Calculated properties

1. Si₂O(PO₄)₂ in No. 1: HSE calculated band gap 7.76 eV
2. intermetallic SrCaNi in No. 63, (010)-oriented surface, without spin polarization: r2SCAN+rVV10 work function 2.66 eV
3. scheelite-type lutetium orthovanadate, (001)-oriented surface: r²SCAN ionization energy 7.74 eV
4. scandium vanadium oxide (Sc₂VO₅) in No. 63: HSE calculated least direct gap 2.72 eV, density 3.76 g/cm³, energy above competing phases 33 meV/atom
5. Ag₃TaTe₂Se₂ in No. 35: r²SCAN density 6.01 g/cm³, energy above competing phases 22 meV/atom, cohesive energy 3.65 eV/atom
6. sodium protactinium bromide (Na₂PaBr₆) in No. 58: r2SCAN+rVV10 density 4.35 g/cm³, energy above competing phases 5 meV/atom, cohesive energy 3.74 eV/atom
7. Be₂Si₂C₃ in No. 115: r²SCAN volume 8.8 Å³/atom
8. CuCo4Pd2Te12 in Cm: r2SCAN+rVV10 density 8.01 g/cm³, energy above competing phases 34 meV/atom, cohesive energy 3.52 eV/atom, states at Fermi level 0.46 per eV per atom
9. zirconium diselenide in No. 186: optB86b-vdW barrier to sliding 1.12 meV/Å², barrier to sliding, at the harder gap if there are two 1.12 meV/Å²
10. scandium titanium cobalt silicide (ScTiCo₂Si₂) in No. 11, (101)-oriented surface: RPBE (remark: on (101), next to Si and Ti) barrier to splitting gaseous N2 in RPBE 0.63 eV
11. V2Si4O13 in C2: r2SCAN+U formation energy -2.69 eV/atom
12. kappa-Hf₉W₄S, (112̄0)-oriented surface: r²SCAN surface energy 1.98 J/m2
13. zirconium tantalum carbide (Zr₂Ta₂C₃) in No. 12: r²SCAN bulk modulus 220 GPa
14. ErMo15C8 in Cm: r²SCAN bulk modulus 279 GPa
15. W2Co3Ru3 in P-6m2: r²SCAN volume 13.0 Å³/atom
16. IrSbS in Pca21: r2SCAN+rVV10 net magnetic moment 0.00 μB/atom